DFT results

crystal & case & theory & remark & restoring force on Cl at 104.15 fs [eV/Å] \\
\hline
Cl-modified Al(111) (1.2 Cl nm⁻² added to the bare surface) & recoil ejection of Cl from the surface, single recoil event of 4.799 eV, outermost Cl knocked outward at 0° to the surface normal, 1 Cl-Al bond to the substrate, 0.83 nm² supercell at 0 K & r²SCAN molecular dynamics & the fragment may still share charge with the slab where its flight was stopped & 0.22 \\